Crystal & System & Functional & Remark & Result \\
\hline
EtSH adsorbed on bare wurtzite ZnO(10-10) & coverage 0.75 per nm², intact & r2SCAN+rVV10 & at best metastable, as a reacted form is lower in r2SCAN+rVV10 & net Bader charge of the adsorbate 0.15 e; VL shift upon adsorption -0.78 eV \\
N$_2$O coadsorbed with EtCp on Ru(0001) (EtCp preadsorbed at 1.9 nm⁻²) & 1.59 nm² cell & rev-vdW-DF2 & - & net Bader charge of the adsorbate -1.31 e; adsorbate-induced work function change 0.07 eV; maximum harmonic vibrational wavenumber of the adsorbate 862 1/cm \\
CH2C(O)CHC(CH)O adsorbed on Rh(111) precovered with 6.0 CO per nm² & 1.01 nm² cell & rev-vdW-DF2 & - & net Bader charge of the adsorbate -0.49 e; adsorbate-induced work function change -0.12 eV; maximum harmonic vibrational wavenumber of the adsorbate 3120 1/cm \\
Ir(hfac)(CO) adsorbed on Ir(211) & hfac: hexafluoroacetylacetonate & rev-vdW-DF2 & - & net Bader charge of the adsorbate -0.75 e; work function change upon adsorption at one adsorbate per 1.82 nm² 0.41 eV; maximum harmonic vibrational wavenumber of the adsorbate 3050 1/cm \\
MoF$_4$ on Mo(110) with 8.0 preadsorbed O atoms per nm² & 1.12 nm² cell & rev-vdW-DF2 & the layer rearranges into a higher form than its reference, and a lower one may exist & net Bader charge of the adsorbate -1.26 e; adsorbate-induced work function change 0.26 eV; maximum harmonic vibrational wavenumber of the adsorbate 538 1/cm \\
EtCOOH adsorbed on Si0.5Ge0.5(100)-(2×1), with one H on each dimer atom & coverage 0.82 per nm², intact & r2SCAN+rVV10 & one random arrangement of the alloy; at best metastable, as a reacted form is lower in r2SCAN+rVV10 & net Bader charge of the adsorbate -0.04 e; VL shift upon adsorption -0.36 eV \\
NF3 adsorbed on amorphous Al2O3 with 7.2 OH per nm² & coverage 0.90 per nm², intact & r2SCAN+rVV10 & one small patch, and a learned potential made the glass; the surface is metastable, as it has a lower form & net Bader charge of the adsorbate -0.02 e; VL shift upon adsorption -0.15 eV \\
atomic F adsorbed on 4H-SiC(0001), with one H on each top Si atom & coverage 1.02 per nm² & r2SCAN+rVV10 & at best metastable, as a reacted form is lower in r2SCAN+rVV10; a bond of the surface opens & net Bader charge of the adsorbate -0.88 e; VL shift upon adsorption 0.14 eV; size of the Hirshfeld-partitioned spin moment on the adsorbed species 0.02 μ_B \\
CH$_3$CH$_2$CH on Si-terminated Mo$_3$Si(110) & - & rev-vdW-DF2 & - & net Bader charge of the adsorbate -0.90 e; work function change upon adsorption at one adsorbate per 1.35 nm² -0.11 eV; maximum harmonic vibrational wavenumber of the adsorbate 3004 1/cm \\
NH$_3$ on the clean rutile GeO$_2$(110) surface & coverage 0.93 per nm², intact & r2SCAN+rVV10 & - & net Bader charge of the adsorbate 0.20 e; VL shift upon adsorption -1.00 eV \\
Si(OEt)4 adsorbed on amorphous SiO2 with 4.1 OH per nm² & coverage 0.69 per nm², intact & r2SCAN+rVV10 & one small patch, and a learned potential made the glass; the surface is metastable, as it has a lower form & net Bader charge of the adsorbate 0.08 e; VL shift upon adsorption -0.52 eV \\
Al(iPr-amd) adsorbed on Al/Co-terminated CoAl(110) & iPr-amd: N,N'-diisopropylacetamidinate & rev-vdW-DF2 & - & net Bader charge of the adsorbate 0.90 e; work function change upon adsorption at one adsorbate per 1.6 nm² -1.13 eV; maximum harmonic vibrational wavenumber of the adsorbate 3066 1/cm \\